When S-covered RuAl(110) at a coverage of 4.0 S atoms/nm², starting from the clean surface (1.00 nm² supercell) is calculated with r²SCAN+rVV10 (remark: from a provisional projection; r2SCAN+rVV10's magnetism here may be an artefact), the mean S-Ru ICOHP (added S bonded to 1 Al and 2 Ru) is -3.45 eV, the mean S-Ru bond order ICOBI (added S bonded to 1 Al and 2 Ru) is 0.59, the mean S-Al ICOHP (added S bonded to 1 Al and 2 Ru) is -4.03 eV and the mean S-Al bond order ICOBI (added S bonded to 1 Al and 2 Ru) is 0.53.